- α-cristobalite SiO<sub>2</sub>(101) at a single-silanol coverage of 4.9 groups/nm², etch step (*O)SiF3 + HF(g) + H2O(g) → *OH + H2O(g) + SiF4(g) (HF breaking the last Si-O back bond, with H2O as the proton's relay), 1.63 nm² cell: r²SCAN+rVV10 (remark: the saddle covers only a later part of the step; the saddle covers only part of the step) barrier ZPE correction (referenced to the adsorbed initial state) 0.03 eV, ΔE<sub>ZPE</sub> of the transition state vs. separated reactants 0.22 eV
- (2×1) Ge(100) with I on every dimer atom, one each, etch step (*Ge)2(*GeI)GeI + HF(g) → (*Ge)2(*GeI)GeF + HI(g) (HF replacing I), 1.28 nm² cell: r²SCAN+rVV10 ZPE correction to E<sub>a</sub> (from the adsorbed state) -0.12 eV, ZPVE correction to the saddle-point energy relative to isolated reactants -0.08 eV, zero-point vibrational energy correction to the adsorption energy before reaction 0.03 eV, reaction ZPE change, ΔZPE_rxn (separated products minus separated reactants) -0.07 eV
- β-Si3N4(0001) with 6.0 NH2 and 6.0 NH per nm², etch step (*N)2Si(OH)2 + HF(g) → (*N)SiF(OH)2 + *NH (HF breaking the Si-N back bond; once the site has reacted with 1 H2O; the site also has a dative bond to *NH2), 1.50 nm² cell: r²SCAN+rVV10 barrier ZPE correction (referenced to the adsorbed initial state) -0.09 eV, ΔE<sub>ZPE</sub> of the transition state vs. separated reactants -0.01 eV, ΔZPE_ads (before reaction) 0.08 eV
- (2×1) Si(100) with one fluorine atom chemisorbed on each atom of the surface dimers, etch step (*Si)2(*SiF)SiF → the surface without it + SiF2(g) (SiF2 leaving, with its neighbour's F; doped with As; As in place of a subsurface Si, two bonds from the site), 1.18 nm² cell: r²SCAN+rVV10 (remark: a state is metallic, and so sensitive to the k-mesh; the saddle may be that of another motion) ZPE correction to the activation barrier -0.12 eV